O on N's site in a stack of amorphous HfO2 between TiN(001) electrodes with 5.2 more O per nm², in the electrode's outer plane at interface 1, at a site bonded to 1 Hf + 5 Ti, 8.6×10¹³ per cm² by LAK (remark: one site in one model; not checked against measurements) → formation energy at the Fermi energy of the electrode, using O<sub>2</sub> and N<sub>2</sub> molecules as chemical potential references -2.47 eV